Compound & System & Functional & Result \\
\hline
Sr-Ge co-doped wurtzite GaN with 4.17% Sr and 4.17% Ge on the cation sites & stress-free, one quasi-random Ga44Sr2Ge2N48 cell & r2SCAN+rVV10 & effective coordination number of Ga 4.0; mean bond length of Ga 1.948 Å; effective coordination number of Sr 4.0; mean bond length of Sr 2.353 Å; effective coordination number of Ge 4.0; mean bond length of Ge 1.880 Å \\
polar orthorhombic (Pca21) ZrO2 with Ga on 6.25% of the cation sites and compensating vacancies on 1.56% of the O sites & clamped to the polar phase's (001) plane at -2% biaxial strain, in its own lowest orientation, one quasi-random Zr30Ga2O63 cell & r2SCAN+rVV10 & effective coordination number of Ga 5.0; mean bond length of Ga 1.964 Å; effective coordination number of Zr 6.6; mean bond length of Zr 2.138 Å; effective coordination number of O 3.3; mean bond length of O 2.126 Å \\
(Ca, Zr) co-doped layered hexagonal GaN with 8.33% Ca and 8.33% Zr on the cation sites, layers held flat & clamped to the wurtzite phase's (0001) plane at +2% biaxial strain, one quasi-random Ga40Ca4Zr4N48 cell & r2SCAN+rVV10 & effective coordination number of Ga 3.3; mean bond length of Ga 1.909 Å; effective coordination number of Ca 4.4; mean bond length of Ca 2.233 Å; effective coordination number of Zr 4.3; mean bond length of Zr 2.082 Å \\
layered hexagonal (held flat) GaN with Li on 4.17% of the cation sites and Nb on 4.17% of the cation sites & stress-free, one quasi-random Ga44Li2Nb2N48 cell & r2SCAN+rVV10 & effective coordination number of Ga 3.6; mean bond length of Ga 1.940 Å; effective coordination number of Li 3.6; mean bond length of Li 2.026 Å; effective coordination number of Nb 4.0; mean bond length of Nb 1.970 Å \\